First-principles data

We ran r2SCAN+rVV10 on Ca1 Pd3 Sc2 [P4/mmm, tetragonal] and found that its formation energy per atom is -0.85 eV per atom.
When Bi1 Li2 Sb1 Se4 [P2/m, monoclinic] is calculated with HSE, the formation energy per atom is -0.71 eV per atom.
When B8 Mg1 Ta3 [P6/mmm, hexagonal] is calculated with GGA-PBEsol, the formation energy per atom is -0.61 eV per atom.
We ran GGA-PBEsol on As2 Cd1 Li2 Mg1 [P-4m2, tetragonal] and found that its formation energy per atom is -0.60 eV per atom.
When As1 At1 S1 [P2<sub>1</sub>/m, monoclinic] is calculated with r²SCAN, the formation energy per atom is -0.26 eV per atom.
We ran AM05 on Na2 S2 Se2 Sn1 Zr1 [P2/m, monoclinic] and found that its formation energy per atom is -1.08 eV per atom.
We ran revTPSS on Ba1 Ga2 Pt1 [R-3m, rhombohedral] (remark: doubtful: it includes the strain energy of another functional's geometry) and found that its formation energy per atom is -0.66 eV per atom.
We ran HSE on YNi2Ga [P63/mmc] (remark: doubtful: it includes the strain energy of another functional's geometry) and found that its formation energy per atom is -0.59 eV per atom.
We ran vdW-DF3-opt1 on CsNaS [P-6m2] and found that its formation energy per atom is -1.16 eV per atom.
When Ni2 Y1 Zn3 [P6/mmm, hexagonal] is calculated with SevenNet-l3i5 (machine-learned potential), the formation energy per atom is -0.41 eV per atom.
When Al1 Ti3 Zn2 [Cmmm, orthorhombic] is calculated with MACE-MPA-0 (machine-learned potential), the formation energy per atom is -0.27 eV per atom.
When Ag2 Cu2 Zn1 [I4/mmm, tetragonal] is calculated with LAK (remark: doubtful: it includes the strain energy of another functional's geometry), the formation energy per atom is 0.06 eV per atom.